DFT results

| Compound | Case | Method | Remark | Result |
|---|---|---|---|---|
| amorphous SiO$_2$ surface with an OH density of 4.1 nm⁻² | reaction [C4H11O2Si]* + Ru(tmm)(CO)3 → [C4H11O2Si]Ru(tmm)(CO)2* + CO (Ru(tmm)(CO)3 = tricarbonyl(trimethylenemethane)ruthenium) at a full inhibitor layer of butyltrihydroxysilane (bound by Si(nBu)(OH)3 + H* → SiC4H11O2* + H2O; 2.8 per nm²), less one molecule per cell,, cell footprint 1.45 nm² | ωB97M-V//r²SCAN+rVV10 | not checked against measurements; one patch of a glass that a learned potential made; the slab has a lower form | reaction energy from the separated reactants to the adsorbed products 0.54 eV; ΔE, separated reactants → separated products 0.74 eV |
| Ti substituting for Si at the coincidence interface of C54 TiSi2(001) with Ru(0001) | substituting on the most compressed Si site, one antisite atom per 0.79 nm², matched at 1:3 surface cells, rotated by 29.9°, Ru strained by 2% and 1.4%, with a the shortest axis and c the longest | DFT-r2SCAN | not checked against measurements; an idealized interface, with no sites tried inside the Ru | solute binding energy relative to a substitutional site in bulk TiSi$_2$, negative if bound -0.76 eV |